Computed values

[HSE06+D3] AlGa₂In₅Se₄Te₄ (Pm, no. 6): mean distance from In to its 4 nearest neighbours = 2.761 Å, mean distance from Al to its 4 nearest neighbours = 2.495 Å
[r2SCAN meta-GGA] Ag₃Al₂Ga₆InLa₃ (F222, no. 22): mean distance from In to its 4 nearest neighbours = 2.731 Å